| Compound | Space group | System | Theory | Remark | Largest atomic spin magnetic moment [μ_B] | expt. |
|---|---|---|---|---|---|---|
| orthorhombic FeSbO4 (iron(III) antimonate) | #65 | - | rVV10 | - | 2.649 | - |
| trigonal Mn2NiO3 | #164 | - | PBE | - | 3.950 | - |
| 2H-molybdenum(IV) sulfide | #194 | Mo_S^0, 24-atom cell | vdW-DF-cx | - | 1.838 | - |
| rhombohedral Fe3Co2(0001) surface | #166 | 4.1 Å film | r2SCAN | - | 2.881 | - |
| O'3-NaNiO2 | C2/m | (100) surface, 7.5 Å film | optB88-vdW | doubtful: the cells may differ in a second way, such as a distortion that only some of them made, so their differences needn't come from the stated change | 0.647 | - |
| rhombohedral SnSi13 | #146 | V_Si^0 (site 1 of 5), 42-atom cell | rVV10 | - | 0.005 | - |
| orthorhombic VOCl (vanadium(III) oxide chloride) | #59 | Se_Cl, under +1.5% of biaxial strain in the (001) plane, 25% Se | LDA+U | doubtful: the result may have an error that comes from the set-up or the analysis | 1.449 | - |
| orthorhombic Hf3ZrO8 | #25 | V_Hf^0 (site 1 of 2), 24-atom cell | PBEsol | - | 0.588 | - |
| hexagonal WMoS2Se2 | #187 | V_W^0, 24-atom cell | PBE | - | 0.000 | - |
| rhombohedral BiFeO3 | R3c | - | PBEsol | - | 3.611 | ordered moment 3.75 μB (R3c, for Fe) |
| o-YMO(100) surface | - | 11.2 Å film | PBEsol | - | 3.070 | - |
| monoclinic AuCrO2 | #12 | Cr_Au^0, 32-atom cell | LDA | doubtful | 2.891 | - |
| tetragonal Ba2MnFeO6 | #123 | F_O (next to 2 Mn), 16.7% F | PBEsol | doubtful | 2.920 | - |
| monoclinic HfVO4(100) surface | #4 | 4.8 Å film | PBEsol+U | - | 0.988 | - |
| calcite-type aluminium orthoborate | - | Si_B, 1 in 8 | r2SCAN | doubtful | 0.124 | - |
| Co3O4 | Fd-3m | - | PBE+U | doubtful: the moment doesn't fit the electron count, so bands are partly filled on this k-mesh | 2.909 | ordered moment 3.26 μB (spinel, for Co, 4.2 K, Co2+ on tetrahedral A sites) |
| orthorhombic SrNiO2(001) surface | #63 | 7.4 Å film | LDA | - | 1.212 | - |
| β-trisilicon tetranitride | #176 | V_Si^0, 28-atom cell | r2SCAN | - | 0.736 | - |
| cubic MoCoSi(110) surface | #216 | 9.7 Å film | optB86b-vdW | - | 0.041 | - |
| rhombohedral TiFeCl6 | #146 | - | rev-vdW-DF2 | - | 3.530 | - |
| Heusler Co2MnSi(110) surface | #225 | 7.8 Å film | LDA | - | 3.127 | - |
| CdMnCl4 | C2/m | sheet, 1 layer | LDA | - | 4.301 | - |
| InSb | P3m1 | neutral In-on-Sb antisite, 36-atom cell | LDA | - | 0.000 | - |
| CrNbSe4 | - | 2D form | HSEsol | - | 2.997 | - |